First-principles data

[HSE06] Pt2Cu (No. 63), (001) face, 9.7 Å film: electron work function = 5.4 eV
[PBEsol] LaRhGa (P-62m), (10-10) surface, 6.1 Å film: electron work function = 2.7 eV
[WC] DyPtSb (No. 216), (110) face, 4.6 Å film (remark: doubtful: the cells may be in different spin or electronic states, so their differences needn't come from the stated change): electron work function = 3.2 eV
[LDA] stannic sulfide (SnS2), Sb atom occupying a S lattice site (Sb_S) in a sheet, 1 in 24 (remark: doubtful): electron work function = 6.1 eV
[HSE06] Au2Ag3 (No. 166), (0001) face, 11.8 Å film (remark: doubtful): electron work function = 4.6 eV
[PBEsol] BaPt2GeBi (No. 11), (100) face, 9.5 Å film: electron work function = 3.6 eV
[BEEF-vdW] Mg2In5Bi (No. 55), (100) face, 16.9 Å film (remark: doubtful: the cells may differ in a second way, such as a distortion that only some of them made, so their differences needn't come from the stated change): electron work function = 4.1 eV
[r2SCAN] Ta5RhPt4 (No. 123), (101) face, 8.3 Å film: electron work function = 4.5 eV
[PBEsol] Ru2NiCu (No. 123), (110) face, 7.2 Å film: electron work function = 5.0 eV
[LDA] BaAgGaGe2 (No. 119), (100) face, 4.6 Å film: electron work function = 3.4 eV
[PBEsol] Fe7Ni2 (No. 164), (0001) face, 14.6 Å film: electron work function = 4.1 eV
[HSE06] BaAg2BSe4 (I-42m), (100) surface, 13.6 Å film: electron work function = 5.5 eV
[r2SCAN] Ti2NbVO8 (No. 44), (010) face, 9.8 Å film: electron work function = 5.4 eV
[r2SCAN] BaMgGa3, slab cut parallel to the (100) plane, about 14 Å thick, with Sn for the outermost Ga: electron work function = 3.7 eV
[r²SCAN+SOC] Zr3Ta2C5 (No. 12), (100) face, 4.7 Å film: electron work function = 4.8 eV
[HISS] BaLaAu4 (P6/mmm), (11-20) surface, 9.5 Å film: electron work function = 3.3 eV
[HSE06] AgCu2Al (Pmmn), (100) surface, 8.6 Å film: electron work function = 4.7 eV
[optB88-vdW] TiTaWAl (P4mm), (110) surface, 9.2 Å film: electron work function = 5.0 eV
[PBEsol] Ba2Al (No. 189), (10-10) face, 22.7 Å film: electron work function = 2.1 eV
[r2SCAN] VW (No. 129), (001) face, 12.2 Å film: electron work function = 4.2 eV
[PBEsol] Cs2TcF6 (P-3m1), (11-20) surface, 9.3 Å film: electron work function = 4.1 eV
[LDA] LaCu2GaGe (No. 129), (100) face, 8.4 Å film: electron work function = 4.2 eV
[vdW-DF-cx] TaCo4Al5 (P4/mmm), (110) surface, 6.0 Å film: electron work function = 4.8 eV
[HISS] TaMoO4 (No. 65), (100) face, 13.9 Å film: electron work function = 4.2 eV